{"formula": "C", "sg": "Fd-3m", "case": "Pd on C's site, charge -1, spin 3/2, about Td symmetry, nucleus: C with 4 C at 1.54 to 1.56 Å, 2.96 Å from the atom with the most spin, mean of 12 alike", "xc": "HSE", "smallest-magnitude principal value of the ¹³C hyperfine tensor [MHz]": 3.55, "¹³C hyperfine principal value A_2 (intermediate in magnitude) [MHz]": 4.51, "¹³C hyperfine tensor eigenvalue with the largest absolute value [MHz]": 4.99, "core spin-polarisation contribution to the ¹³C Fermi contact term [MHz]": -0.66}
{"formula": "bare InP(110)", "case": "etch step (*P)2(*PH)InBr → the surface without it + InBr(g) (InBr leaving; once the site has reacted with 1 HBr), 1.47 nm² cell", "xc": "RPBE//r²SCAN+rVV10", "remark": "not checked against measurements", "energy change of reaction through to fully separated products [eV]": 1.55}
{"formula": "polar orthorhombic (Pca21) Hf0.5Zr0.5O2 with Al on 6.25% of the cation sites and compensating vacancies on 1.56% of the O sites", "case": "clamped to the polar phase's (001) plane at +1% biaxial strain, in its own lowest orientation, one quasi-random Hf15Zr15Al2O63 cell", "xc": "HSE06 on r²SCAN+rVV10 geometries", "remark": "not checked against measurements", "ΔE vs. polar Pca21 film [meV per formula unit]": -4.1}
{"formula": "scission of surface-bound Ru(CO)4 into surface-bound Ru(CO)3 and CO on the Al/Ru termination of RuAl(110)", "xc": "harmonic transition-state theory on r²SCAN+rVV10//rev-vdW-DF2", "remark": "the same calculation in rev-vdW-DF2 missed its lab check on barriers; the energy of spin polarization is rev-vdW-DF2's; the barrier may be far too high, as the path may not begin at the reactant's lowest pose; it probably has a faster way to split; the saddle is mainly another motion than the bond's breaking; the slab's lower magnetic state isn't used; further bonds break past the saddle", "common logarithm of the rate constant of the back reaction in s⁻¹ per site, at 300 °C and unit coverages": 7.8, "log10 of the fraction of gas-phase collisions with the surface that lead to reaction at 300 °C": 0.0}
{"formula": "cubic boron arsenide", "sg": "F-43m", "case": "tellurium on the arsenic site, at the chemical-potential limit giving the lowest formation energy, Δμ(Te) = 0 eV, Δμ(As) = 0 eV (elemental references)", "xc": "r²SCAN with HSE06 band edges", "remark": "not checked against measurements", "defect formation energy at the valence band maximum (q = +1) [eV]": 1.36, "defect formation energy with E_F halfway between the VBM and CBM [eV]": 2.28}
{"formula": "cadmium telluride", "sg": "F-43m", "case": "pure shear stress on the (111) plane in the [-1-12] direction", "xc": "r²SCAN", "remark": "this method missed its lab check; in r2SCAN an instability sets in before the peak", "ideal shear strength τ_max (first peak of true stress vs. strain) [GPa]": 4.45, "τ_ideal/G": 0.423}
{"formula": "clean Co(0001)", "case": "ordered monolayer of the alcohol C18H38O (R-OH → RO* + ½ H2, R = octadecyl), 4.76 molecules/nm², 1 per cell", "xc": "BEEF-vdW on rev-vdW-DF2 geometries", "remark": "this kind of calculation missed its lab check; such changes were mostly too negative", "overlayer-induced change in work function ΔW [eV]": -1.94}
{"formula": "the gas-phase ligand exchange WH2Br3 + BH3 → WH3Br2 + BH2Br", "xc": "collision-limit rate theory on ωB97M-V//ωB97X-D3(BJ)", "remark": "not checked against measurements; no saddle was found, and the real rate may be far lower; strong spin-orbit coupling is left out", "base-10 logarithm of an upper limit to the limiting high-pressure rate constant k_∞ in cm³ molecule⁻¹ s⁻¹ at 100 °C": -12.2, "base-10 logarithm of an upper limit to the limiting high-pressure rate constant k_∞ in cm³ molecule⁻¹ s⁻¹ at 200 °C": -11.4, "base-10 logarithm of an upper limit to the limiting high-pressure rate constant k_∞ in cm³ molecule⁻¹ s⁻¹ at 300 °C": -10.8, "base-10 logarithm of an upper limit to the limiting high-pressure rate constant k_∞ in cm³ molecule⁻¹ s⁻¹ at 400 °C": -10.4}
{"formula": "HfZrO4", "sg": "Pc", "case": "C on O's site next to W on Hf's site, polar orthorhombic phase, Hf and Zr in alternate (001) planes, charge -1, spin 1/2, on the O site with 1 Hf and 2 Zr at a mean 2.11 Å, about C1 symmetry, nucleus: Zr with 6 O at 2.05 to 2.25 Å and 1 C at 2.22 Å, 3.17 Å from the atom with the most spin", "xc": "DD-PBE0 on HSE06 geometries", "site spin magnetisation (Voronoi-cell integration) [electrons]": 0.009}
{"formula": "amorphous Ga-Zn oxide (Ga:Zn = 1:2)", "case": "Zn atom (bonded to 4 O; 3.86 Å from the defect) at an O vacancy with one H 2.8 Å away (charge -1; as H on metal; the missing O was bonded to 3 Ga; the metals nearest to the vacant site are Ga at 1.5 Å, Ga at 1.6 Å, Ga at 2.5 Å, Zn at 3.3 Å and Zn at 3.7 Å)", "xc": "r²SCAN", "remark": "such values missed their lab check; a learned potential made the glass; metals trap two of the electrons, and in HSE06 such forms are almost never as stable as charge +1", "⁶⁷Zn NMR quadrupolar coupling parameter C_Q [MHz]": 27.7, "electric-field-gradient (EFG) asymmetry η": 0.62}
{"formula": "α-cristobalite SiO2 (101) with silanol number α_OH = 4.9 nm⁻² (single silanols)", "case": "surface O atom (bonded to H and Si, and to Y of the adsorbate; donating an H bond to O; 0.1 Å above the adsorbate-free surface's top heavy atom) beside intact adsorbed Y(EtCp)3, areal coverage of 0.61 per square nanometer", "xc": "r²SCAN on r²SCAN+rVV10 geometries", "ground-state Bader charge of O [e]": -1.50, "QTAIM charge of O in the presence of the core hole, including the hole's charge [e]": -0.92}
{"formula": "β-Si3N4(0001) terminated with 6.0 NH2 and 6.0 NH groups per nm²", "case": "reaction Ga-N-H* + AlCl3 → Ga-N-AlCl2* + HCl (next cycle's ligand exchange; following N-H* + GaMe3 → N-GaMe2* + CH4 and then N-GaMe2* + NH3 → N-GaMe(NH2)* + CH4 and then N-GaMe(NH2)* + NH3 → N-Ga(NH2)2* + CH4; the grafted Ga is bonded to one N and one NH2 of the surface), simulation box cross-sectional area: 1.50 nm2", "xc": "HSE06-D3(BJ)//r²SCAN+rVV10", "remark": "other bonds change too", "computed thin-slab band gap with surface states for the product surface after any gaseous product has desorbed [eV]": 4.02, "top of the slab's occupied states referenced to vacuum after the step once any gaseous product has left [eV]": -5.44, "energy of the slab's lowest unoccupied state relative to the vacuum level after reaction and removal of any gas-phase product [eV]": -1.43}